r2SCAN+rVV10 run on amorphous TiO₂ with 4.1 OH/nm², reaction Ru(tmm)(CO)3 → Ru(tmm)(CO)2* + CO (Ru(tmm)(CO)3 = tricarbonyl(trimethylenemethane)ruthenium) at a full inhibitor layer of pyridine (bound by pyridine + H* → C5H6N*; 1.4 per nm²), A = 1.46 nm² per cell (remark: an unconfirmed saddle; one patch of a glass that a learned potential made; the reference layer relaxed to a lower form) finished: reacting Ru-O distance at the transition state = 2.71 Å, reacting Ru-C distance at the transition state = 2.68 Å